DFT results

r²SCAN gives PtNiSi2 (Pmn21) (+1.5% uniaxial strain along [010]) a density of states within about 0.2 eV of the Fermi level of 0.259 states/eV per atom.

GGA-PBEsol predicts that SmO (Fm-3m) (at 3 GPa) has a density of states within about 0.2 eV of the Fermi level of 3.612 states/eV per atom, a mean Fermi velocity of 0.591 10⁵ m/s, a spin polarisation near the Fermi level of 95.73 % and a largest spin moment on one atom of 5.609 μB.

PW91 predicts that a sheet of IrRuCl6 has a density of states within about 0.2 eV of the Fermi level of 0.863 states/eV per atom, a spin polarisation near the Fermi level of -93.14 % and a largest spin moment on one atom of 0.682 μB.

GGA-PBEsol predicts that Pt₆GeSb (#107) has a density of states within about 0.2 eV of the Fermi level of 0.692 states/eV per atom.